Simulation summary

V_O near the HfSiO4/Si(001) interface (2.9 Å inside the a-HfSiO4 layer, measured from interface 2 at the lower Si (001) face, site with 3 Hf neighbours) was studied in r2SCAN meta-GGA (remark: one site in one model; one charge is only metastable; includes a wider rearrangement of the stack; the carrier is trapped on other atoms nearby; not converged with the cell's size; a lower structure may be missing; the same calculation in HSE06 missed its lab check), where its defect level (+2/+1) above E_V of silicon equals 0.83 eV.

Pt_Si near the Si3N4/Si(001) interface (at a depth of 3.9 Å in the Si from interface 1) was studied in r2SCAN meta-GGA (remark: one site in one model), where its defect level (0/-1) above E_V of silicon equals 0.69 eV.

interstitial oxygen close to the interface of SiO2 with the (001) face of silicon (model 3) (0.1 Å on the Si side of interface 1, coordinated by 2 Si at charge 0 and by 2 Si at charge -2) was studied in TASK (remark: one site in one model; one charge is only metastable; its rebonding leaves an atom further out short of a bond; the same calculation in HSE06 missed its lab check), where its defect level (0/-1) above E_V of silicon equals 3.80 eV and its defect level (0/-2) above E_V of silicon equals 2.37 eV.